Computed values

## Ti4C2Bi3(001) surface [Immm, #71]
r²SCAN+rVV10 results
remark: perhaps lowered by a distortion
surface formation energy: 0.26 J m-2

## Pt2Ho3(310) surface [P4/mbm, #127]
r²SCAN results
surface formation energy: 1.20 J m-2

## Zn3Se2S [P3m1], (01-14) surface
r²SCAN+rVV10 results
surface formation energy: 0.58 J m-2

## Fe6Ga [R-3m], (11-23) surface
r²SCAN results
surface formation energy: 2.39 J m-2